r2SCAN meta-GGA run on HfCuZn [P-6m2] finished: E_f = -0.19 eV per atom
DFT (PBEsol) run on BaZrAsPO8 [Cm], -2.4% biaxial strain in the (001) plane, other dimensions held finished: lowest zone-center optical phonon frequency (negative if imaginary) = -63.93 1/cm, relative permittivity εr (electronic contribution, averaged over directions) = 3.292, static refractive index n(0) averaged over directions = 1.814